Simulation summary

Compound & Symmetry & Case & Theory & Remark & Result \\
\hline
electron-impact ion-pair formation from gas-phase YCl$_{2}$(NiPr$_{2}$) giving rearranged YCl(NiPr$_{2}$)⁺ and Cl⁻ & - & - & r²SCAN-D4//ωB97X-D3(BJ) & not checked against measurements & thermochemical onset at 0 K 7.15 eV \\
ferroelectric LiNbO3 & R3c & Br on O's site & r²SCAN & - & distance between Br and its nearest neighbor Li in the 0 charge state 2.27 angstrom; bromine displacement from the lattice site in the 0 charge state 0.35 angstrom \\
amorphous In-Ga-Zn-O (In:Ga:Zn = 1:1:2) & - & Zn atom (bonded to 4 O; 2.59 Å from the defect) at interstitial H (charge -1; as a hydroxyl; nearest metals Zn at 2.5 Å, Zn at 2.6 Å, Ga at 2.7 Å, In at 2.9 Å and Zn at 3.0 Å) & LAK on r²SCAN geometries & such values missed their lab check; a learned potential made the glass; metals trap two of the electrons, and in HSE06 such forms are almost never as stable as charge +1; includes a lasting rearrangement of the glass & ⁶⁷Zn quadrupole coupling C_Q (eQV_zz/h) 11.6 MHz \\
the reaction CH3CH2OH* → CH3CHOH* + H* on Ru(0001) precovered with 1.9 (Cp) per nm² & - & 1.59 nm² cell & harmonic transition-state theory on rev-vdW-DF2 & this method missed its lab check on clean surfaces' barriers; any barrier to entering the layer is left out & decadic logarithm of the reactive sticking coefficient at 300 °C in the absence of blocking by the layer -3.6 \\